Calculated properties

triclinic C6H14F4N2O2Zr (space group P-1) | r2SCAN+rVV10 | n(C 2p) per atom summed over filled states 2.8 | normalized first moment of the occupied C 2p projected density of states about the VBM -4.69 eV | n(O 2p) per atom summed over filled states 4.7 | normalized first moment of the occupied O 2p projected density of states about the VBM -3.24 eV | n(F 2p) per atom summed over filled states 5.6 | normalized first moment of the occupied F 2p projected density of states about the VBM -2.90 eV
rhombohedral LaCoSi2 (space group R-3m) | r2SCAN | ħω_p 3.27 eV | rms band velocity at the Fermi level 4.32 ×10⁵ m/s | figure of merit ρ_0λ 21.3 ×10⁻¹⁶ Ω m² | minimum unscreened plasma frequency 2.04 eV | ω_p,max 3.74 eV | resistivity scaling figure of merit ρλ for the best axis 17.0 ×10⁻¹⁶ Ω m²
CaGeO3 (space group P-1) | r2SCAN | average Ca Bader charge 1.65 e | average Ge Bader charge 2.41 e | average O Bader charge -1.35 e
orthorhombic LaZn2Ga4 (space group Cmmm) | r2SCAN | Zn NQCC (absolute value) 6.38 MHz | highest NQR transition frequency for Zn 1.90 MHz
triclinic Mg8V5O16 (space group P1) | r2SCAN+U | ⟨V_Bader⟩(Mg) 4.7 Å^3 | ⟨V_Bader⟩(V) 7.7 Å^3 | ⟨V_Bader⟩(O) 13.7 Å^3
monoclinic Na2Sb2(C2O4)F6 (space group C2/c) | r2SCAN | valence-band separation E_v1 − E_v2 0.01 eV
orthorhombic Au4SnSb3 (space group Imm2) | r2SCAN | width of the hyperbolic region 0.00 eV | average interband contribution to Im(ε) in the 800–2500 nm range 48
orthorhombic ZrRhGa2 (space group Cmcm) | r2SCAN | n(Zr 4d) per atom summed over filled states 2.9 | centre of gravity of the occupied Zr 4d states with respect to the Fermi energy -2.15 eV | n(Rh 4d) per atom summed over filled states 8.3 | centre of gravity of the occupied Rh 4d states with respect to the Fermi energy -2.71 eV | n(Ga 4s) per atom summed over filled states 1.0 | centre of gravity of the occupied Ga 4s states with respect to the Fermi energy -7.05 eV
orthorhombic ScHf2Zn2 (space group Cmcm) | r2SCAN | heat of formation -0.2 eV per atom
orthorhombic MoNi6Zn (space group Pmm2) | r2SCAN | optical reflectivity R at 450 nm 66 % | optical reflectivity R at 550 nm 66 % | optical reflectivity R at 633 nm 68 % | optical reflectivity R at 650 nm 68 %
trigonal La2IrPd3In2 (space group P3m1) | r2SCAN | cell volume per atom 22 Å^3/atom
YPt4CuGa2 (space group R-3m) | r2SCAN | average Y Bader charge 1.87 e | average Pt Bader charge -0.95 e | average Cu Bader charge 0.38 e | average Ga Bader charge 0.77 e
LaRhIrSnP (space group P4/nmm) | r2SCAN | ħω_p 3.53 eV | rms band velocity at the Fermi level 4.87 ×10⁵ m/s | figure of merit ρ_0λ 20.3 ×10⁻¹⁶ Ω m² | minimum unscreened plasma frequency 2.27 eV | ω_p,max 4.01 eV | resistivity scaling figure of merit ρλ for the best axis 16.0 ×10⁻¹⁶ Ω m²
hexagonal YScCSe (space group P6_3mc) | HSE06 | calculated E_g^dir 1.22 eV | calculated band gap including spin-orbit coupling 0.25 eV | calculated smallest same-k valence-to-conduction gap with SOC 1.22 eV
hexagonal RhPtZn3Sn2 (space group P6_3/mmc) | r2SCAN | n(Rh 4d) per atom summed over filled states 8.8 | centre of gravity of the occupied Rh 4d states with respect to the Fermi energy -2.55 eV | n(Pt 5d) per atom summed over filled states 9.1 | centre of gravity of the occupied Pt 5d states with respect to the Fermi energy -3.82 eV | n(Zn 3d) per atom summed over filled states 10 | centre of gravity of the occupied Zn 3d states with respect to the Fermi energy -7.51 eV
tetragonal SrPtSn2Si (space group I4mm) | r2SCAN | nearest-neighbour bond length d(Pt–Si) 2.32 Å | nearest-neighbour bond length d(Pt–Sn) 2.70 Å | nearest-neighbour bond length d(Sr–Si) 3.43 Å